Simulation summary

CsMnI₃ (cesium manganese iodide) in #194 was studied in r2SCAN+U+V (U and V by linear response), where its largest atomic magnetic moment from r²SCAN+U+V equals 4.69 Bohr magnetons.
Within r2SCAN+U+V (U and V by linear response), CuFeO(AsO4) in C2/c (element: Fe) is found to have a largest atomic magnetic moment from r²SCAN+U+V of 4.07 Bohr magnetons.
Within r2SCAN+U+V (U and V by linear response), Rb2TcOF4 in Cmcm (element: Tc) is found to have a largest atomic magnetic moment from r²SCAN+U+V of 1.56 Bohr magnetons.
PdCoK₂F₆ in #123 (element: Pd) was studied in r2SCAN+U+V (U and V by linear response), where its largest atomic magnetic moment from r²SCAN+U+V equals 2.63 Bohr magnetons.
V₂Cs₂HF₅ in #38 (element: V) was studied in r2SCAN+U+V (U and V by linear response), where its largest atomic magnetic moment from r²SCAN+U+V equals 2.07 Bohr magnetons.
CrMn₂Br₆ in #58 (element: Cr) was studied in r2SCAN+U+V (U and V by linear response), where its largest atomic magnetic moment from r²SCAN+U+V equals 4.58 Bohr magnetons.
FeK₃BrF₅ in #83 (element: Fe) was studied in r2SCAN+U+V (U and V by linear response), where its largest atomic magnetic moment from r²SCAN+U+V equals 3.94 Bohr magnetons.
FeSO₄ (ferrous sulfate) in #82 (element: Fe) was studied in r2SCAN+U+V (U and V by linear response), where its largest atomic magnetic moment from r²SCAN+U+V equals 3.42 Bohr magnetons.